First-principles data

| Crystal | Space group | Case | Theory | Remark | Result | expt. |
|---|---|---|---|---|---|---|
| La2GeBr2 | P-3m1 | - | LAK | - | hole mass (harmonic mean over directions) 0.969 m_e | - |
| Mg2SiO4 | P-3m1 | -2.4% biaxial strain in the (0001) plane | DFT-PBEsol | - | hole mass (harmonic mean over directions) 3.415 m_e; energy relative to the unstrained cell 9.889 meV/atom; mean in-plane stress, positive in tension -6.306 GPa | - |
| BaBiCuS3 | Cmcm | - | DFT-PBEsol | doubtful | hole mass (harmonic mean over directions) 2.578 m_e | - |
| HfZnCdSe4 | I-4 | - | TPSS | - | hole mass (harmonic mean over directions) 1.149 m_e | - |
| La2Zr2O7 | Fd-3m | +2% biaxial strain in the (001) plane | DFT-PBEsol | - | hole mass (harmonic mean over directions) 0.798 m_e; energy relative to the unstrained cell 10.20 meV/atom; mean in-plane stress, positive in tension 5.697 GPa | - |
| IrRbS2 | P-3m1 | - | WC | - | hole mass (harmonic mean over directions) 0.918 m_e | - |
| CdNaTlS2 | P2/c | - | DFT-PBEsol | doubtful | hole mass (harmonic mean over directions) 0.669 m_e | - |
| Zn4CdMgS6 | Cm | - | DFT (r2SCAN) | - | hole mass (harmonic mean over directions) 0.532 m_e | - |
| C3BrN | P21/m | at 3 GPa | r²SCAN+D3(BJ) | doubtful | hole mass (harmonic mean over directions) 1.063 m_e | - |
| NbTaLa2O8 | C2 | - | TASK | doubtful | hole mass (harmonic mean over directions) 1.936 m_e | - |
| Hf2Ti2SnS10 | C2/m | +0.8% biaxial strain in the (100) plane | r²SCAN+D3(BJ) | - | hole mass (harmonic mean over directions) 0.740 m_e; energy relative to the unstrained cell 0.732 meV/atom; mean in-plane stress, positive in tension 0.792 GPa | - |
| GeSi5 | P-3m1 | -2% uniaxial strain along [0001] | GLLB-SC | - | hole mass (harmonic mean over directions) 0.210 m_e | - |
| Si | C2/m | - | DFT (r2SCAN) | - | hole mass (harmonic mean over directions) 0.248 m_e | Si (phase not stated): hole mass = 0.16 m_e (lowest hole mass) |
| C8H32B6CrO2 | P21/c | at 6 GPa | optB88-vdW | not the ground state; doubtful: the run may have ended in a false, metastable or unconverged electronic or spin state | hole mass (harmonic mean over directions) 7.833 m_e; largest spin moment on one atom 1.786 μB | - |
| Sc2Ag2Te3Se | Pc | - | DFT (r2SCAN) | doubtful: two programs disagree under PBEsol | hole mass (harmonic mean over directions) 1.234 m_e | - |
| Zn3SiS2F6 | P-3m1 | - | MS0 | - | hole mass (harmonic mean over directions) 3.113 m_e | - |
| Al2GaInBAs5 | Cm | - | DFT (r2SCAN) | - | hole mass (harmonic mean over directions) 0.345 m_e | - |
| GaInS3 | P61 | at 4.5 GPa | GAM | - | hole mass (harmonic mean over directions) 1.548 m_e | - |
| AuH4WNTe4 | I-4 | - | DFT (LDA) | - | hole mass (harmonic mean over directions) 0.585 m_e | - |
| ZrSrTeO6 | P312 | - | DFT (r2SCAN) | - | hole mass (harmonic mean over directions) 5.276 m_e; shear modulus (Hill average) 44.62 GPa; Young's modulus (Hill average) 115.9 GPa; elastic constant C11 220.7 GPa; elastic constant C12 113.6 GPa | - |
| wurtzite GaP | - | +1.12% shear strain between [1-100] and [11-20] | PBEsol+D3 | - | hole mass (harmonic mean over directions) 0.262 m_e; energy relative to the unstrained cell 0.405 meV/atom; shear stress 0.567 GPa | unstrained GaP (F-43m): hole mass = 0.67 m_e (300 K) |
| ordered Mg0.5Cd0.5S | P3m1 | -1% biaxial strain in the (10-10) plane | DFT (LDA) | - | hole mass (harmonic mean over directions) 0.503 m_e; energy relative to the unstrained cell 1.146 meV/atom; mean in-plane stress, positive in tension -0.805 GPa | - |
| GeCl2F3I | Cmce | at 0.5 GPa | r²SCAN+D3(BJ) | - | hole mass (harmonic mean over directions) 1.350 m_e | - |
| ZnSnPb5Te7 | R3m | - | DFT (r2SCAN) | - | hole mass (harmonic mean over directions) 0.983 m_e | - |